Computed values

At the LAK on r²SCAN geometries level, an O atom (bonded to 1 In and 3 Zn at 1.91 to 2.13 Å) in amorphous InGaZnO_x (In/Ga/Zn molar ratio 1/1/2) (defect-free, quenched sample 5) (remark: such values missed their lab check; a learned potential made the glass) shows an electric quadrupole coupling constant C_Q of the O-17 nucleus of -2.25 MHz. According to scalar-relativistic ωB97M-V, the C + I system (two neutral atoms in free space) (lowest electronic state found, relative to the separate atoms) (remark: not checked against measurements; the basis may hold a barely bound electron too tightly) has a potential energy of interaction with the atoms 0.15 Å apart of 10404.7 eV. According to transition-state theory on rev-vdW-DF2//r²SCAN+rVV10, the reaction Mo(NtBu)2(NMe2)2 → Mo(NtBu)2(NMe2)* + NMe2* (Mo(NtBu)2(NMe2)2 = bis(tert-butylimido)bis(dimethylamido)molybdenum) at a full inhibitor layer of pyridine (bound by pyridine → C5H4N* + ½ H2; 4.7 per nm²), less one molecule per cell, on bare W(110) (1.48 nm² cell, gas at 10 Pa) (remark: not checked against measurements; from a constrained structure, not a true saddle; with estimated vibrations) has a log10 of the first-order rate constant for reaction of the adsorbed species, in s⁻¹, at 250 °C of -20.4. At the optB88-vdW//rev-vdW-DF2 level, SiClN(C(CH₃)(NCH₃))(CH₃) adsorbed on Si-terminated CoSi₂(111) (remark: the same calculation in rev-vdW-DF2 missed its lab check) shows a ΔE_f (references: CH₄(g), NH₃(g), SiH₄(g), HCl(g), H₂(g)) of 1.26 eV. At the transition-state theory on rev-vdW-DF2//r²SCAN+rVV10 level, the reaction O-H* + Ru(tmm)(CO)3 → O-Ru(CO)3(tmm·H)* (Ru(tmm)(CO)3 = tricarbonyl(trimethylenemethane)ruthenium) at a full inhibitor layer of butanoic acid (bound by nPrCOOH + OH* → C4H7O2* + H2O; 0.7 per nm²) on SiOCH, modeled as methylated amorphous SiO₂ with 2.8 Si-CH₃ and 1.4 OH per nm² (1.45 nm² cell, gas at 10 Pa) (remark: not checked against measurements; one patch of a glass that a learned potential made; the slab may have a lower form; with estimated vibrations) shows a log10 of the first-order rate constant for reaction of the adsorbed species, in s⁻¹, at 250 °C of -11.4. At the LAK on r²SCAN geometries level, an O atom (bonded to 2 In and 1 Zn; 2.84 Å from the defect) at an O vacancy holding two H (charge +2; as one H on metal and a hydroxyl; the missing O was bonded to 1 In, 1 Ga and 1 Zn; nearest metals Zn at 1.9 Å, In at 2.1 Å, Ga at 2.7 Å, Zn at 3.4 Å and Zn at 3.4 Å) in amorphous InGaZnO4 of low density (5.53 g/cm³) (remark: such values missed their lab check; a learned potential made the glass; the sign means little, as η is near 1) shows an electric quadrupole coupling constant C_Q of the O-17 nucleus of 3.25 MHz. According to PBEsol + transition-state theory with r²SCAN vibrations, the Al adatom on Al-terminated L12 Al3Sc(210) (ideal cut, lowest-energy termination) (remark: the same calculation in r2SCAN missed its lab check on pure metals' adatoms; the barrier is too low for transition-state theory; this ideal face wouldn't be stable in equilibrium) has a base-10 logarithm of the defect diffusion coefficient (cm²/s) parallel to [001] at 300 °C of -3.8. At the TASK on r²SCAN+rVV10 geometries level, (001)-oriented polar orthorhombic Hf₀.₅Zr₀.₅O₂ (space group Pca2_1) between short-circuited (110)-oriented molybdenum electrodes (8 cation planes thick, ordered alloy, bcc Mo strained to fit the film, abrupt single-domain model, polarization counted from cubic fluorite, with 1/2 O added for each outermost cation at its top interface, polarized toward the top interface) (remark: not checked against measurements) shows a Φ_n(top interface) − Φ_n(stoichiometric top interface) of 0.09 eV. According to r2SCAN, an additional N atom in a-TaN (in one cell, at the most stable site, with nearby atoms Ta 2.05, Ta 2.07, Ta 2.16, Ta 2.22, Ta 2.34 Å away) (remark: a most stable site has a host atom moved to another place, and a lower one may have been missed; a learned potential made the glass) has a q_Bader(N) of -1.59 e, an approximate V̄_N per atom of 3.0 Å^3 and a maximum atomic displacement in the host (occurring for N) of 2.14 Å. At the HSE06 level, ZrCo₂Si₂ (I4/mmm, No. 139) (remark: not checked against measurements; this method has a lower state, which isn't used) shows a combined area of the spin-up and spin-down Fermi surfaces of 22.2 Å⁻², an average Fermi velocity of 6.59 ×10⁵ m/s and a Fermi-level DOS per atom of 0.297 states/(eV atom). At the HSE06+rVV10 on r²SCAN+rVV10 geometries level, single Pd atom on freestanding pristine monolayer 1T-PtS₂ (where it lands, in a periodic sheet of 48 atoms) shows a highest occupied molecular orbital (HOMO) energy with respect to the vacuum on the atom's side of the sheet of -6.05 eV and a lowest unoccupied molecular orbital (LUMO) energy with respect to the vacuum on the atom's side of the sheet of -4.43 eV. At the r²SCAN with semicore states level, an O atom (bonded to 3 Ga at 1.83 to 1.95 Å) in am-Ga₂O₃ (defect-free, quenched sample 2) (remark: such values missed their lab check; a learned potential made the glass) shows an electric quadrupole coupling constant C_Q of the O-17 nucleus of 6.85 MHz. According to rev-vdW-DF2, MoO(C₂H₅)Cl₃ on Mo(110) (remark: some starts fell apart, so it may be short-lived) has a shortest Mo_ads–Mo_surf distance of 2.67 Å, a d_min(Cl–Mo), adsorbate Cl to surface Mo of 2.50 Å, a d_min(O–Mo), adsorbate O to surface Mo of 2.08 Å, a molybdenum–carbon bond length in the adsorbate of 2.18 Å, a r(C–C) within the adsorbate of 1.52 Å and a longest Mo-Cl bond length in the adsorbate of 2.64 Å. At the PBEsol level, the asymmetric 43.2° grain boundary (5 -8 4)/(-10 -2 1) (Σ35) in CsCl-type RhAl (remark: not checked against measurements) shows a grain boundary energy of 1.69 J/m². According to rev-vdW-DF2, the reaction Rh(CH2CHCH2)(CO)2* → Rh(CH2CHCH)(CO)2* + H* on Si-terminated MnP-type RhSi(011) (axes b < a < c) (remark: this method puts whole depositions too far uphill) has a reaction energy for separately adsorbed reactants and products of -0.01 eV. At the RPBE//rev-vdW-DF2 level, *Al(CH₃)₃F → *Al(CH₃)₃ + *F on Al₃Ti(110) (Al-terminated) shows an activation energy (E_a) relative to the adsorbed reactant state of 0.95 eV. At the DD-RSH-CAM level, a P dopant on an O site in B-Ta₂O₅ (C2/c, No. 15) (on the 8f site with 2 Ta neighbours at a mean 1.92 Å) shows a shortest P–Ta bond length, q = -1 of 2.23 Å and a Δr(P) from the lattice site, q = -1 of 0.86 Å. At the HSE06 level, interstitial oxygen in amorphous indium gallium oxide (In:Ga = 2:1) (at a site where it rests at charge 0 as a peroxide ion, with O bonded to Ga at 1.86 Å, In at 2.17 Å, and O bonded to In at 2.22 Å, In at 2.52 Å) (remark: a learned potential made the glass; not checked against measurements, and a related check on crystals missed; one site in one model; includes a lasting rearrangement of the glass) shows an E(0/2-) - E_VBM of 1.35 eV. At the ωB97M-V//ωB97X-D3(BJ) level, gaseous Ru(CO)2(NH3) (name: amminedicarbonylruthenium) shows a lowest-energy spin multiplicity of 1. According to ωB97M-V//ωB97X-D3(BJ), the gas-phase reaction CoCp(CO) + SiF(OH)(OSiH3)2 → CoH(OSiF(OSiH3)2)Cp(CO) (second reactant: a molecular model of a silanol beside a fluoride; surface modeled: silica) (remark: not checked against measurements) has a ΔH‡ (298 K, triplet path, vs. separated reactants) of 106.8 kJ mol⁻¹. According to optB88-vdW//rev-vdW-DF2, scission of surface-bound COH into surface-bound OH and a carbon adatom on Rh(211) (remark: the same calculation in rev-vdW-DF2 missed its lab check) has an activation energy (E_a) relative to the adsorbed reactant state of 0.94 eV. At the r²SCAN+rVV10 level, the reaction Si-N + NH3 → Si-NH2 + H-N of one molecule with one Si-N bond in amorphous hydrogenated silicon-rich nitride (SiN:H) with 13 atomic percent hydrogen (simulation cell Si₅₂N₅₆H₁₆) (at one 1.83 Å bond picked for a low product, with the attacked Si bonded to 3 N and 1 Si, and the leaving N to 3 Si at angles of 114° and 125° to the bond) (remark: barely checked against measurements; the glass is a bond-switching model; probably about 0.2 eV too low, to judge by coupled cluster on molecules) shows an E_TS (vs. free gas + empty glass) of 0.63 eV and a ΔE‡ relative to the molecule's lowest minimum beside the bond of 1.21 eV. According to HSE06 ΔSCF on r²SCAN geometries, a hydroxyl's O at interstitial H (charge -1; with two electrons trapped on metals) in a-InZnO (In:Zn = 1:3) (remark: a learned potential made the glass; most sites may ionize in a larger cell; some sites include a lasting rearrangement of the glass; most sites are probably less stable than at charge +1) has a dispersion (1 s.d.) of oxygen 1s core-level shifts among 16 sites of 0.51 eV. According to optB86b-vdW, a single SnS₂ sheet placed on a single polar sheet of CuInP₂Se₆ (√3×√3 on 1×1 cells, rotated by 30°, the polar layer strained to fit, the polar layer's dipole away from SnS2, which lies on its side without the Cu) (remark: not checked against measurements) has a binding energy between the layers of 20.96 meV Å⁻², an interlayer gap Δz between the interfacial atomic planes of 3.040 Å and an electrostatic potential difference (top vacuum minus bottom vacuum) of -0.517 V. At the transition-state theory on RPBE//r²SCAN+rVV10 level, the etch step (*Si)Si(OH)3 + H2O(g) + H2O(g) → *SiH + H2O(g) + Si(OH)4(g) (H2O breaking the last Si-Si back bond, with a second H2O as the proton's relay; once the site has reacted with 2 H2O) on Si₀.₅Ge₀.₅(100)(2×1) with two H per dimer (one on each atom) (at the Si that starts bonded to O at 1.63, O at 1.64, O at 1.65 and Si at 2.36 Å, whose 2.36 Å bond breaks, 1.22 nm² cell) (remark: r2SCAN+rVV10 missed its lab check on barriers; one random arrangement of the alloy) shows a log₁₀[k(25 °C)/s⁻¹] for reaction from the adsorbed complex of -3.8 and a log₁₀[k(250 °C)/s⁻¹] for reaction from the adsorbed complex of 3.1. At the ωB97M-V/C-PCM//B3LYP-D4 level, neutral hydrolysis of the Si–N bond in SiH₂(NH₂)-NHSiH₃ (a cluster model of H-rich nitride or polysilazane) in aqueous solution (3 further explicit waters, in pure water, associative path) (remark: this method missed its lab check; in ωB97M-V/SMD it lies below a neighboring minimum, so is no barrier from that side) shows a ΔG(TS3, H transfer) vs. separated reactants at 25 °C of 24.7 kJ mol⁻¹. According to ωB97M-V//r²SCAN+rVV10, the reaction O-Hf(NEtMe)3* → O-Hf(NEtMe)(NMeCHMe)* + HNEtMe (hydrogen transfer between ligands; following O-H* + Hf(NEtMe)4 → O-Hf(NEtMe)3* + HNEtMe; the grafted Hf is bonded to two O of the surface) on hydroxylated m-HfO₂(1̄11) (2.3 terminal OH nm⁻², 2.3 bridging OH nm⁻²) (1.31 nm² cell) (remark: not checked against measurements) has a reaction barrier referenced to the starting point of the path of 1.77 eV, a ΔE‡_rev (adsorbed products) of 0.61 eV and an overall energy barrier including desorption (largest rise from any state to a later one) of 2.44 eV. According to r²SCAN+rVV10, H2 adsorbed on hydroxylated monoclinic ZrO2(-111), with 4.5 bridging OH per nm², carrying the product of MoCl5 → MoCl4* + Cl* (1.33 nm² cell) (remark: not checked against measurements; the precursor's own reaction is doubtful; the reference surface relaxed to a lower form) has a molecular adsorption energy (negative if bound) of -0.12 eV. At the HSE06 on r²SCAN geometries level, the O atom (of those within 4 Å) whose 1s level changes most at an O vacancy (charge +2) in amorphous Ga-Zn oxide (Ga:Zn = 1:5) (remark: such values missed their lab check; a learned potential made the glass; some sites include a lasting rearrangement of the glass) shows a ¹⁷O NMR quadrupolar coupling magnitude abs(C_Q), averaged over 8 sites of 3.37 MHz, a 8-site minimum of the magnitude of C_Q = eQV_zz/h for O-17 of 1.68 MHz, a ¹⁷O C_Q magnitude (max of 8 sites) of 5.20 MHz and a SD (1σ) of abs(C_Q) for ¹⁷O over 8 sites of 1.34 MHz. At the r²SCAN+rVV10 level, the reaction SiMe3(NMe2) → C5H14NSi* + H* (by C-H scission; SiMe3(NMe2) = (dimethylamino)trimethylsilane) on bare C54-TiSi₂(001) slab (1.57 nm² cell) (remark: the slab has a lower form) shows a d_TS(C–H) of the bond cleaved in the reaction of 1.56 Å, a lower bound on the imaginary frequency along the reaction coordinate at the transition state of 852 cm-1 and a zero-point energy of the transition state less that of the separated reactants of -0.11 eV. According to r²SCAN+rVV10, Bi single atom on freestanding 1H-MoS₂ (monolayer) with a 21.8° tilt grain boundary of 5-7 dislocation cores and Mo-Mo bonds (at the transition state for passing through) has a magnitude of z relative to the sheet midplane of 0.74 Å, a q_Bader(Bi) of 0.51 e, an atomic moment of bismuth by Hirshfeld analysis of 0.01 μB, a net magnetic moment (spin) of 1 μB, a nearest-neighbor Bi–S distance of 2.52 Å and a nearest-neighbor Bi–Mo distance of 2.61 Å. According to r2SCAN, Ge (Fd3̄m, No. 227) (under a constant hydrostatic pressure of 8 GPa, in shear on (111) along [11-2], other stresses relaxed, stress and strain counted from the hydrostatic state) has a lowest phonon frequency at 21% shear strain (small-supercell wavevectors, translational modes excluded, negative if imaginary) of 1.83 THz.